{"compound": "Ga-Zn-O in the amorphous phase (Ga:Zn at. ratio 1:2)", "system": "Zn atom (bonded to 4 O; 3.95 Å from the defect) at an O vacancy holding two H (charge 0; as two H on metals; the missing O was bonded to 1 Ga and 3 Zn; nearest metals Zn at 1.6 Å, Ga at 1.9 Å, Zn at 1.9 Å, Zn at 3.0 Å and Zn at 3.2 Å)", "method": "r2SCAN", "remark": "such values missed their lab check; a learned potential made the glass", "⁶⁷Zn C_Q [MHz]": 23.6, "asymmetry parameter η of the electric field gradient tensor": 0.69}
{"compound": "substitutional Pb on the S site in freestanding 2H-MoS2 monolayer", "method": "rev-vdW-DF2", "stable defect charge q (E_F = midgap) [e]": 0.00}
{"compound": "methylated amorphous SiO2 (a model of SiOCH), with 2.8 Si-CH3 and 1.4 OH per nm²", "system": "reaction O-H* + MoO2Cl2 → O-MoO2Cl* + HCl at a full inhibitor layer of butylphosphonic acid (bound by BuPO3H2 + OH* → PC4H10O3* + H2O; 0.7 per nm²), 1.45 nm² cell", "method": "r²SCAN+rVV10", "remark": "not checked against measurements; an unconfirmed saddle; one patch of a glass that a learned potential made; the slab may have a lower form", "E_TS relative to the separated reactants [eV]": 0.63, "reaction barrier from the adsorbed state [eV]": 1.55}
{"compound": "low-density a-InGaZnO4 (ρ = 5.53 g/cm³)", "system": "In atom (bonded to 4 O; 3.91 Å from the defect) at interstitial H (charge -1; as H on metal; nearest metals Zn at 1.7 Å, In at 1.9 Å, Zn at 3.0 Å, Ga at 3.3 Å and Ga at 3.5 Å)", "method": "HSE06 on r²SCAN geometries", "remark": "such values missed their lab check, which had only other elements; a learned potential made the glass; usually not the lowest form at this charge", "nuclear quadrupole interaction constant C_Q(¹¹⁵In) [MHz]": -209}
{"compound": "Mn(MeCp)(CO)3 adsorbed on bare Cu(111)", "system": "non-dissociative adsorption, θ = 1.14 nm⁻²", "method": "r²SCAN+rVV10", "shortest nonbonded O···Cu distance between adsorbate O and surface Cu [Å]": 2.77, "maximum change in Mn–C bond length upon adsorption [Å]": 0.010}
{"compound": "WCl5 adsorbed on TiN(111) terminated by a complete O layer on the sites of the next N layer", "system": "non-dissociative adsorption, θ = 1.08 nm⁻²", "method": "r²SCAN+rVV10", "remark": "not checked against measurements; an idealized termination; at best metastable, as a reacted form is lower in r2SCAN+rVV10", "binding energy to the surface (negative if bound) [eV]": -0.51}
{"compound": "elementary step CH2C(C)C(C)CH2O* + * → CH2C(C)C(C)CH2* + O* on Ru(0001)", "method": "harmonic transition-state theory on optB88-vdW//rev-vdW-DF2", "remark": "the same calculation in rev-vdW-DF2 missed its lab check on barriers", "log10 of the forward rate constant in s⁻¹ at 200 °C": 9.0, "log10 of the forward rate constant in s⁻¹ at 300 °C": 9.7, "log10 of the forward rate constant in s⁻¹ at 400 °C": 10.3, "base-10 logarithm of the per-site reverse rate constant in s⁻¹ at 300 °C and unit coverages": -1.1}
{"compound": "monoclinic hafnium oxide", "space_group": "No. 14", "system": "tantalum interstitial, total magnetization (μB): 0 for q = +3, 1 for q = +2", "method": "r²SCAN + one-dimensional multiphonon theory with HSE06 coupling", "remark": "the spin is unsure; a lower electronic state was found; from an extrapolated curve; other routes probably dominate; such values missed their lab check badly, and real capture can be far faster", "electron capture cross section by direct multiphonon emission at 300 K for the defect in charge state +3 [cm²]": 2.5e-16}
{"compound": "non-crystalline In–Ga–Zn oxide with [In]:[Ga]:[Zn] = 3:1:1", "system": "O atom (bonded to 2 In and 2 Zn at 2.01 to 2.21 Å), defect-free quenched configuration #2", "method": "HSE06 on r²SCAN geometries", "remark": "such values missed their lab check; a learned potential made the glass", "¹⁷O NMR quadrupolar coupling parameter C_Q [MHz]": -2.50}
{"compound": "cyclo[CH(SiCl3)CHCHCHCH](a) → Cp(a) + SiCl3(a) step on a Mo3Si(110) slab with Si termination", "method": "harmonic transition-state theory on RPBE//rev-vdW-DF2", "remark": "the reactant is unbound in this method, so this means little", "log10 of the forward rate constant in s⁻¹ at 200 °C": 3.5, "log10 of the forward rate constant in s⁻¹ at 300 °C": 5.1, "log10 of the forward rate constant in s⁻¹ at 400 °C": 6.3}
{"compound": "a-SiCN:H with 39 at.% H (modeled as Si36N22C28H54)", "system": "reaction Si-H + H2O → Si-OH + H2 of one molecule with one Si-H bond, at one 1.48 Å bond picked for a low product, with the attacked Si bonded to 2 H, 1 N and 1 C, and the leaving H to 1 Si, before the molecule comes", "method": "r²SCAN+rVV10", "remark": "the glass is a bond-switching model", "atoms-in-molecules (AIM) charge on the Si undergoing attack [e]": 2.79, "q_Bader(leaving H) [e]": -0.65}
{"compound": "C", "space_group": "Fd-3m", "system": "Cl on C's site, charge +2, 1 unpaired electron, no free-carrier scattering, 1e20 defects/cm³", "method": "r²SCAN + T-matrix and Boltzmann transport", "remark": "this method missed its lab check on dopants that give free carriers; leaves out scattering by the defect's spin or reorientation", "κ_L at 200 K [W m⁻¹ K⁻¹]": 995, "κ_L at 400 K [W m⁻¹ K⁻¹]": 445, "κ_L at 600 K [W m⁻¹ K⁻¹]": 384}
{"compound": "Mo (molybdenum)", "space_group": "No. 229", "system": "free-standing 1.78 nm thick (110) film, 8-layer slab at 300 K, current in the [001] direction", "method": "PBEsol + non-self-consistent spin-orbit coupling on rescaled r²SCAN geometries", "remark": "not checked against measurements", "Sharvin conductance per unit width [G₀/nm]": 31.5, "Sharvin conductance per unit area [×10¹⁵ S/m²]": 1.38, "conductance per unit cross section relative to bulk in the ballistic limit": 1.07, "ratio of electrical conductivity to that of the bulk for a common constant relaxation time": 0.920}
{"compound": "Cu2O(100) with 5.6 bridging OH/nm² (model of native copper oxide)", "system": "reaction O-H* + MoCl5 → O-MoCl4* + HCl at a full inhibitor layer of (dimethylamino)trimethylsilane (bound by SiMe3(NMe2) + H* → SiC3H9* + C2H7N; 2.8 per nm²), less one molecule per cell,, in-plane cell area 1.43 nm², pressure of the gas 10 Pa", "method": "transition-state theory on r²SCAN+rVV10", "remark": "not checked against measurements; with estimated vibrations", "log10 of net reaction events per site per second at 250 °C, disregarding competing reactions": 2.2, "log10 of net reaction events per site per second at 400 °C, disregarding competing reactions": 4.0, "log10 of net reaction events per site per second at 550 °C, disregarding competing reactions": 4.0}
{"compound": "C2H2 adsorbate on Al3Ta(110), Al-terminated", "method": "r²SCAN+rVV10//rev-vdW-DF2", "remark": "the same calculation in rev-vdW-DF2 missed its lab check on binding energies", "harmonic Gibbs free energy of adsorption at 10 Pa and 200 °C [eV]": -0.62, "harmonic Gibbs free energy of adsorption at 10 Pa and 300 °C [eV]": -0.36, "harmonic Gibbs free energy of adsorption at 10 Pa and 400 °C [eV]": -0.11}
{"compound": "gas-phase reaction e + PO2Cl → POCl + O⁺ + 2e", "method": "ωB97M-V//ωB97X-D3(BJ)", "remark": "not checked against measurements", "0 K thermochemical limit for the reaction [eV]": 18.57}
{"compound": "adlayer of TiCp on Si-terminated TiSi(210) (axes b < c < a)", "system": "slab area 0.97 × 10⁻¹⁴ cm² per cell", "method": "rev-vdW-DF2", "remark": "not checked against measurements", "adsorbate formation energy averaged over the layer, 1.0 nm⁻², with chemical potentials set by Ti(s), CH4(g) and H2(g) [eV]": 4.21, "adsorbate formation energy averaged over the layer, 2.1 nm⁻², with chemical potentials set by Ti(s), CH4(g) and H2(g) [eV]": 4.15, "adsorbate formation energy averaged over the layer, 4.1 nm⁻², with chemical potentials set by Ti(s), CH4(g) and H2(g) [eV]": 4.16}
{"compound": "β-silicon nitride", "space_group": "No. 176", "system": "silicon-site aluminum paired with the nitrogen vacancy, charge +1, spin 1/2, on the N site with 3 Si at a mean 1.73 Å, about Cs symmetry, nucleus: N with 3 Si at 1.69 to 1.77 Å, 1.69 Å from the atom with the most spin", "method": "HSE06", "remark": "this charge is never the stable one", "site-projected net spin of p character (PAW sphere) [electrons]": 0.029}
{"compound": "an isolated pair of neutral Ti and In atoms", "system": "lowest electronic state found, the interaction energy over the bare nuclei's repulsion", "method": "scalar-relativistic r²SCAN", "remark": "not checked against measurements", "V(r)/[Z₁Z₂e²/(4πε₀r)] at a separation of 0.6 Å": 0.0397, "V(r)/[Z₁Z₂e²/(4πε₀r)] at a separation of 0.7 Å": 0.0264, "V(r)/[Z₁Z₂e²/(4πε₀r)] at a separation of 0.8 Å": 0.0183, "V(r)/[Z₁Z₂e²/(4πε₀r)] at a separation of 0.9 Å": 0.0131}
{"compound": "Si3Ge (P-4m2) with As on 0.694% of the Si sites (2.5×10²⁰ cm⁻³)", "system": "ordered alloy, periodic array of neutral dopants, site beside 2 Si and 2 Ge, at the undoped r2SCAN lattice, site symmetry mm2, no spin-orbit coupling", "method": "TASK on r²SCAN geometries", "remark": "not checked against measurements; another form is close in energy, and other methods may prefer it", "number of free electrons donated by each dopant atom": 1}
{"compound": "amorphous In-Ga-Zn oxide (In:Ga:Zn = 4:2:3)", "system": "In atom (bonded to 5 O; 3.23 Å from the defect) at an O vacancy holding one H (charge +1; as H on metal; the missing O was bonded to 3 In; nearest metals In at 2.1 Å, In at 2.2 Å, In at 2.4 Å, In at 3.1 Å and In at 3.2 Å)", "method": "r2SCAN", "remark": "such values missed their lab check, which had only other elements; a learned potential made the glass", "nuclear quadrupole interaction constant C_Q(¹¹⁵In) [MHz]": -105, "asymmetry parameter η of the electric field gradient tensor": 0.49}
{"compound": "clean Pt(111) surface", "system": "reaction Ru(tmm)(CO)3 → Ru(tmm)(CO)2* + CO* (Ru(tmm)(CO)3 = tricarbonyl(trimethylenemethane)ruthenium) at a full inhibitor layer of ethanol (bound by EtOH → C2H5O* + ½ H2; 4.2 per nm²), less one molecule per cell,, 1.67 nm² of surface per supercell", "method": "rev-vdW-DF2//r²SCAN+rVV10", "remark": "not checked against measurements", "energy change of reaction from isolated reactants to adsorbed products [eV]": -0.09}
{"compound": "Ga-doped zinc-blende Al0.67Sc0.33N (33.3% of cations replaced)", "system": "stress-free, Sc16Al16Ga16N48 SQS supercell, one configuration", "method": "PBEsol", "remark": "not checked against measurements", "total energy difference with respect to the wurtzite phase [meV per formula unit]": 72.3}
{"compound": "CaPb", "space_group": "No. 123", "method": "PBEsol + Boltzmann transport with electron-phonon scattering", "remark": "the same calculation in r2SCAN missed its lab check on Hall coefficients for a constant mean free path; the lattice has imaginary phonons at 295 K in one or more functionals; so anisotropic that a polycrystal's value can lie far from the mean; the phonons aren't converged", "ordinary Hall coefficient for B ∥ a and ω_cτ ≪ 1 at 295 K (R_H < 0 for electrons) [×10⁻¹⁰ m³/C]": 0.430, "normal Hall coefficient at 295 K in a weak magnetic field parallel to c (negative for n-type conduction) [×10⁻¹⁰ m³/C]": -0.528, "ordinary R_H at 295 K (low-field limit, directional average, negative if electron-like) [×10⁻¹⁰ m³/C]": 0.111, "phonon-limited μ_H at 295 K (from directional averages) [cm²/(V s)]": 0.69}